Computed values

Within r2SCAN+rVV10, Tb-doped antipolar orthorhombic Pbca Hf₀.₅Zr₀.₅O₂ with 12.5% Tb on the cation sites and 3.12% charge-compensating O vacancies on the O sites (stress-free, one quasi-random Hf14Zr14Tb4O62 cell) is found to have an average QTAIM atomic charge of Tb of 2.20 e, an average QTAIM atomic charge of Hf of 2.72 e, an average QTAIM atomic charge of Zr of 2.68 e and an average QTAIM atomic charge of O of -1.36 e.